Calculated properties

## Ba₃AgPuS₆ (R3̄c)
r2SCAN+rVV10 results
mean atomic volume: 27 Å^3/atom

## HgNpSnCl₆ (P312)
r2SCAN+rVV10 results
mean atomic volume: 36 Å^3/atom